Computed values

When Mg2Pt6B (P4/mmm) is calculated with revTPSS, the crystal density is 15.52 g/cm³ and the N(EF) is 0.46 per eV per atom.
When orthorhombic Sr2PaO4 (Pbam) is calculated with r2SCAN+rVV10, the modulus of elasticity in shear is 53 GPa and the Young's modulus of elasticity is 136 GPa.